Simulation summary

CoSi4W (#123) | PBE | crystallographic density Dx 6.909 g/cm³ | average nearest-neighbor distance 2.358 Å | unit cell dimension a 3.547 Å | unit-cell edge length c 6.783 Å | average nearest-neighbor distance at the 8-coordinate W site 2.610 Å
AsBrCaMg (#25), at a pressure of 3 GPa | PBE | crystallographic density Dx 3.796 g/cm³ | average nearest-neighbor distance 2.732 Å | shortest Ca–X distance (X in the first shell) 2.732 Å | first-shell Ca bond distance (max.) 2.963 Å | ΔV/V -28.47 %
BaCaHf2O6 (#38) | LDA | crystallographic density Dx 7.643 g/cm³ | average nearest-neighbor distance 2.129 Å | unit cell dimension a 8.148 Å | b-axis length 5.751 Å | unit-cell edge length c 5.846 Å | average nearest-neighbor distance at the 12-coordinate Ca site 2.868 Å
STe2Y2 (#166) | PBE+D3(BJ) | crystallographic density Dx 5.351 g/cm³ | average nearest-neighbor distance 2.919 Å | unit cell dimension a 4.116 Å | unit-cell edge length c 29.50 Å | average nearest-neighbor distance at the 6-coordinate Y site 2.923 Å
CsCl-type RuZr, biaxially strained by +2.4% in the (001) plane | PBEsol | crystallographic density Dx 9.158 g/cm³ | average nearest-neighbor distance 2.830 Å | shortest Ru–X distance (X in the first shell) 2.830 Å | first-shell Ru bond distance (max.) 2.830 Å | relative change in the (001) interplanar spacing -1.488 %
LiZr3Se6 (P-3m1) | PBE+D3(BJ) | crystallographic density Dx 5.655 g/cm³ | average nearest-neighbor distance 2.669 Å | unit cell dimension a 3.709 Å | unit-cell edge length c 18.59 Å | average nearest-neighbor distance at the 6-coordinate Zr site 2.696 Å
AlW3 (#223) | PBEsol | crystallographic density Dx 15.80 g/cm³ | average nearest-neighbor distance 2.550 Å | unit cell dimension a 4.954 Å | average nearest-neighbor distance at the 14-coordinate W site 2.879 Å
Fe2MnNi6Pt3 (#25) | PBEsol | crystallographic density Dx 12.73 g/cm³ | average nearest-neighbor distance 2.516 Å | unit cell dimension a 3.629 Å | b-axis length 3.655 Å | unit-cell edge length c 10.86 Å | average nearest-neighbor distance at the 12-coordinate Pt site 2.599 Å